Calculated properties

Task: estimate the DFT-r2SCAN result for SrAg2Se2 [P-3m1, No. 164].
Answer: shear modulus 18 GPa and Young's modulus 49 GPa